With PBEsol ΔSCF on HSE06 geometries, we obtain for the mean line of the regular Si atoms inside the amorphous SiO2 in a stack of polar-face SiO2/4H-SiC interface model 4 (remark: one small model of the interface; the frozen core made Si's shifts 12% too large in test molecules; includes this model's interface dipole) a core-level Si 2p binding-energy shift (relative to the mean line inside the 4H-SiC) of 2.66 eV.
With B2GP-PLYP-D3(BJ)//ωB97X-D3(BJ), we obtain for loss of neutral OH on electron ionization of gas-phase Lu(OH) to leave Lu⁺ and 2 free electrons (remark: not checked against measurements) a thermochemical threshold energy at 0 K of 11.26 eV.
Calculations on the gas-phase dissociative electron attachment e⁻ + MeSO3H → CH3SO3 + H⁻ (parent molecule: methanesulfonic acid) with PBE0-D3(BJ)//ωB97X-D3(BJ) (remark: not checked against measurements) yield a thermochemical threshold energy at 0 K of 3.77 eV.
With PBEsol + Boltzmann transport with a constant mean free path, we obtain for YRh2Si2 in I4/mmm (r2SCAN structure) (remark: the same calculation in r2SCAN missed its lab check) an ordinary weak-field Hall coefficient at 295 K (negative if electron-like) (field along a) of 4.25 ×10⁻¹⁰ m³/C, an ordinary weak-field Hall coefficient at 295 K (negative if electron-like) (field along c) of 0.812 ×10⁻¹⁰ m³/C and an ordinary weak-field Hall coefficient at 295 K (negative if electron-like) (averaged over directions) of 3.10 ×10⁻¹⁰ m³/C.
Calculations on substitutional iron on the silicon site in alpha-quartz SiO2 in P3221 (global-minimum configuration found for each charge state) with DD-r2SCAN (remark: not checked against measurements) yield a transition level above valence band (0/-1) of 3.00 eV, a pressure coefficient of the transition level's height above the valence band (0/-1) of 51 meV/GPa and a pressure coefficient of the transition level's depth below the conduction band (0/-1) of 78 meV/GPa.
With HSE06 on r2SCAN geometries, we obtain for an In atom (with a share of the trapped electrons; neighbours O at 2.09, 2.11, 2.18 and 2.39 Å; nearest metal In at 2.68 Å; 4.05 Å from the defect) at interstitial H (charge -1; as a hydroxyl; nearest metals Ga at 2.5 Å, Zn at 2.7 Å, In at 3.0 Å, In at 3.2 Å and Zn at 3.6 Å) in InGaZnO4 in the amorphous state (remark: such values missed their lab check, which had only other elements; a learned potential made the glass; metals trap two of the electrons, and in HSE06 such forms are almost never as stable as charge +1; includes a lasting rearrangement of the glass) a quadrupole coupling C_Q of ¹¹⁵In of -315 MHz and a field-gradient asymmetry η of 0.76.
Calculations on the dissociation of adsorbed CH2CH into adsorbed CH2C and H on Ir(211) with harmonic transition-state theory on optB88-vdW//rev-vdW-DF2 (remark: the same calculation in rev-vdW-DF2 missed its lab check on barriers) yield a log10 of the forward rate constant in s⁻¹ (200 °C) of 7.1, a log10 of the forward rate constant in s⁻¹ (300 °C) of 8.1, a log10 of the forward rate constant in s⁻¹ (400 °C) of 8.8 and a log10 of the backward rate constant in s⁻¹ (300 °C, per site at unit coverages) of 6.6.
With rev-vdW-DF2, we obtain for the reaction Ru(chd)(CO)3* + O* → Ru(cyclo[CH2CHCHCHCHCH])(CO)3* + OH* on Ru(10-11) (chd: 1,3-cyclohexadiene) (remark: this method puts whole depositions too far uphill) a reaction energy (each species adsorbed separately) of 0.08 eV.
Calculations on the gas-phase reaction B(tBu)Cl2 → BHCl2 + Me2C=CH2 with transition-state theory on ωB97M-V//PBE0-D3(BJ) (remark: not checked against measurements) yield a log10 of the high-pressure rate constant in s⁻¹ (200 °C) of -6.4, a log10 of the high-pressure rate constant in s⁻¹ (300 °C) of -3.1 and a log10 of the high-pressure rate constant in s⁻¹ (400 °C) of -0.8.
With ωB97M-V//ωB97X-D3(BJ), we obtain for the gas-phase dissociative electron attachment e⁻ + In(acac) → In + acac⁻ (acac: acetylacetonato) (remark: not checked against measurements) a thermochemical threshold energy at 0 K of 1.13 eV.
Calculations on the isolated neutral Mn–Pt diatomic system (lowest electronic state identified) with scalar-relativistic r2SCAN yield a highest occupied orbital energy (1.3 Å apart) of -3.12 eV, a highest occupied orbital energy (1.4 Å apart) of -4.25 eV, a highest occupied orbital energy (1.5 Å apart) of -4.35 eV, a highest occupied orbital energy (1.6 Å apart) of -4.42 eV, a highest occupied orbital energy (1.8 Å apart) of -4.57 eV and a highest occupied orbital energy (2 Å apart) of -4.69 eV.
Calculations on the reaction Al(CH3)3* → Al(CH3)2* + CH3* on Al-terminated θ-CuAl2(001) precovered with 1.6 hfac per nm² (1.83 nm² cell, hfac: hexafluoroacetylacetonate) with harmonic transition-state theory on optB88-vdW//rev-vdW-DF2 (remark: the same calculation in rev-vdW-DF2 missed its lab check on clean surfaces' barriers; the surface itself rearranges; the barrier may be far too high, as the path may not begin at the reactant's lowest pose; the layer rearranges into a higher form than its reference, and a lower one may exist; may be too fast, as any rise to the separated fragments isn't counted) yield a log10 of the forward rate constant in s⁻¹ (200 °C) of 7.2, a log10 of the forward rate constant in s⁻¹ (300 °C) of 7.9 and a log10 of the forward rate constant in s⁻¹ (400 °C) of 8.4.
Calculations on the cleavage of the B–O bond in the [BF(OH)2-OH]⁻ anion by aqueous HF (microsolvated by 3 additional H2O, c(etchant) = 1 mol/L, dissociative path) with ωB97M-V/SMD//B3LYP-D4 (remark: this method missed its lab check) yield a gas-phase electronic part of the Gibbs energy barrier at 25 °C of 57.7 kJ/mol, a continuum solvation part of the Gibbs energy barrier at 25 °C of -35.1 kJ/mol, a zero-point part of the Gibbs energy barrier at 25 °C of -0.4 kJ/mol, a thermal enthalpy part of the Gibbs energy barrier at 25 °C of -3.4 kJ/mol and an entropic (-TΔS) part of the Gibbs energy barrier at 25 °C of 13.0 kJ/mol.
With r2SCAN + SOC, we obtain for intermetallic Hg3Tl in Pm-3m (at the r2SCAN equilibrium geometry) a ballistic conductance per area (across the (001) plane) of 0.521 ×10¹⁵ S/m², a ballistic conductance per area (across the (110) plane) of 0.523 ×10¹⁵ S/m² and a ballistic conductance per area (across the (111) plane) of 0.533 ×10¹⁵ S/m².
With rev-vdW-DF2, we obtain for the phase change Ga2Cl4H2 (solid) → Ga2Cl4H2 (gas) (2 formula units per primitive cell of the C2/c molecular crystal) (remark: this method missed its lab check on differences between like compounds) a change in zero-point energy on sublimation of -2.5 kJ/mol.
With r2SCAN, we obtain for an O atom (bonded to 1 In and 2 Ga; 3.06 Å from the defect) at an O vacancy holding one H (charge +1; as H on metal; the missing O was bonded to 1 In and 2 Ga; nearest metals Ga at 1.8 Å, Ga at 2.2 Å, In at 2.3 Å, In at 3.2 Å and Ga at 3.2 Å) in amorphous indium gallium oxide with an atomic In:Ga ratio of 3:1 (remark: such values missed their lab check; a learned potential made the glass; the sign means little, as η is near 1) a quadrupole coupling C_Q of ¹⁷O of -4.24 MHz and a field-gradient asymmetry η of 0.92.
With HSE06, we obtain for diffusion of interstitial nitrogen in α-Al2O3 (path: the lowest for long-range travel, charge +3) (remark: depends on the cell's size; not checked against measurements) a lowest principal value of the saddle's elastic dipole less the ground state's orientation average (positive if it expands the crystal) of -8.6 eV, a middle principal value of the saddle's elastic dipole less the ground state's orientation average (positive if it expands the crystal) of 7.8 eV and a highest principal value of the saddle's elastic dipole less the ground state's orientation average (positive if it expands the crystal) of 26.7 eV.
With HSE06, we obtain for substitutional beryllium on the hafnium site in monoclinic HfO2 (Δμ_i = 0 for all elements, relative to the elemental phases) (remark: a hybrid suits this metal reservoir poorly; not checked against measurements) a formation energy with Fermi level in mid gap of 5.58 eV, a most stable charge with Fermi level in mid gap of -2 e and a formation energy with Fermi level at valence band top (charge -2) of 11.26 eV.
Calculations on ZrO2, tetragonal, S.G. P42/nmc, 12.5% of cation sites occupied by Si (unstressed, disorder represented by a single Zr28Si4O64 quasirandom cell) with LDA (remark: not checked against measurements; the tetragonal cell is distorted, and is tetragonal only on average) yield a shortest edge of the pseudocubic cell of 4.997 Å, a middle edge of the pseudocubic cell of 5.000 Å and a longest edge of the pseudocubic cell of 5.156 Å.
With LAK, we obtain for barium iridium phosphide (BaIr2P2) in I4/mmm (at the r2SCAN equilibrium geometry) a product ρλ of resistivity and mean free path (constant mean free path, along a) of 14.4 ×10⁻¹⁶ Ω m², a product ρλ of resistivity and mean free path (constant mean free path, along c) of 16.5 ×10⁻¹⁶ Ω m² and a product ρλ of resistivity and mean free path (constant mean free path, from the conductivity's mean over directions) of 15.1 ×10⁻¹⁶ Ω m².
Calculations on Sn_Ga with an additional H near the a-SiO2/a-InGaZnO4 interface, model 2 (3.9 Å into the a-InGaZnO4 from interface 1) with HSE06 (remark: one site in one model; not checked against measurements) yield a passivation reaction energy (negative if exothermic) exchanging atoms with H2 molecules (Fermi level at mid-gap of amorphous InGaZnO4) of -1.81 eV.
Calculations on antipolar orthorhombic (Pbca) Hf0.5Zr0.5O2 with Ca on 3.12% of the cation sites and compensating vacancies on 1.56% of the O sites (clamped to the polar phase's (001) plane at 0% biaxial strain, in its own lowest orientation, one quasi-random Zr16Hf15CaO63 cell) with r2SCAN+rVV10 yield a volume per cation site of 33.63 Å³ and a mean in-plane stress (positive if tensile) of 1.6 GPa.
With HSE06 on r2SCAN geometries, we obtain for an O atom (bonded to 1 In, 1 Ga and 2 Zn; to 1 In, 1 Ga and 1 Zn without the defect; 1.45 Å from the defect) at interstitial H (charge -1; as a hydroxyl; nearest metals Ga at 2.2 Å, Zn at 2.2 Å, Ga at 2.5 Å, Zn at 2.6 Å and In at 3.1 Å) in non-crystalline In–Ga–Zn oxide with [In]:[Ga]:[Zn] = 4:2:3 (remark: such values missed their lab check; a learned potential made the glass; metals trap two of the electrons, and in HSE06 such forms are almost never as stable as charge +1; includes a lasting rearrangement of the glass) a quadrupole coupling C_Q of ¹⁷O of -2.80 MHz.
Calculations on the gas-phase dissociative ionization e⁻ + YMeCl2 → YMeCl⁺ + Cl + 2 e⁻ with PBE0-D3(BJ)//ωB97X-D3(BJ) (remark: not checked against measurements) yield a thermochemical threshold energy at 0 K of 11.40 eV.
Calculations on CdCl2-type NiI2 in R-3m with r2SCAN+rVV10//rev-vdW-DF2 (remark: not checked against measurements; open d shells are described poorly without a U) yield a harmonic enthalpy of formation at 298 K (from solid Ni and I2 gas at 1 bar) of -0.610 eV/atom.
Calculations on wurtzite GaN with 8.33% Li and 16.7% Si on the cation sublattice (unstressed, disorder represented by a single Ga36Si8Li4N48 quasirandom cell) with r2SCAN+rVV10 (remark: not checked against measurements) yield a static permittivity perpendicular to c (at fixed strain) of 9.65 and a static permittivity along c (at fixed strain) of 10.31.
Calculations on substitutional magnesium on the boron site in zinc-blende BN (charge -1, atom: B with 4 N at 1.50 to 1.59 Å, 2.6 Å from the defect) with HSE06 ΔSCF on r2SCAN geometries (remark: such values missed their lab check, which had only other elements) yield a core-level B 1s binding-energy shift (relative to the perfect crystal) of -0.73 eV.
With optB88-vdW//rev-vdW-DF2, we obtain for the reaction TiI4* + SiCl3* → TiI3* + SiCl3I* on Si-terminated TiSi(210) (axes b < c < a) (remark: the same calculation in rev-vdW-DF2 missed its lab check; close to its periodic image, so may depend on the cell's size; a lower path, on which other bonds change too, may exist; a much lower path may exist) an activation barrier from the separately adsorbed reactants of 2.34 eV.
Calculations on the gas-phase reaction Si(NMe2)3(iPr-amd) → Si(NMe2)3 + iPr-amd (iPr-amd: N,N'-diisopropylacetamidinato) with PBE0-D3(BJ) (remark: not checked against measurements) yield a bond dissociation enthalpy at 298 K of 380.8 kJ/mol and a reaction entropy at 298 K and 1 bar of 248 J/(mol K).
With CCSD(T)//PBE0-D3(BJ), we obtain for the gas-phase reaction cyclo[C(CH2CH3)CH2CH2CH2CH2CH] → cyclo[C(CH2CH3)CHCH2CH2CHCH] + H2 (remark: not checked against measurements) a reaction enthalpy at 298 K of 112.3 kJ/mol.
Calculations on an adlayer of CN on Al-terminated γ-TiAl(110) (1.37 nm² cell) with rev-vdW-DF2 (remark: the surface itself rearranges) yield a work function (4.4 per nm²) of 4.17 eV, a mean Bader charge per adsorbate (4.4 per nm²) of -2.77 e and a work function (8.8 per nm²) of 4.83 eV.
With r2SCAN+rVV10, we obtain for the reaction CH3* + H* → CH4(g) (recombinative desorption) at neighbouring atoms of two dimers in one row (Ge-CH3 and Ge-H) on Si(001)-(2×1) with no spectator adsorbates around the reaction site (cell cross-section 2.36 nm² parallel to the surface) (remark: this method missed its lab check on barriers; the reference surface relaxed to a lower form) an activation barrier of 2.36 eV and a reverse barrier (from the adsorbed products) of 1.66 eV.